Computed values

At the PET-OMAD-S (machine-learned potential) level, Nb2VRh (P4/mmm) ((001) plane strained biaxially by +1.5%) shows a lowest zone-center optical phonon frequency (negative if imaginary) of 110.2 cm-1. According to DFT (PBEsol), SnGe13 (I-4m2) has a lowest zone-center optical phonon frequency (negative if imaginary) of 42.56 cm-1, a κ_l,avg (300 K) of 23.60 W/(m K), a lattice thermal conductivity κ_⊥ (normal to c) at room temperature of 27.30 W/(m K) and a mean κ_lat of the monoisotopic crystal at room temperature of 25.56 W/(m K).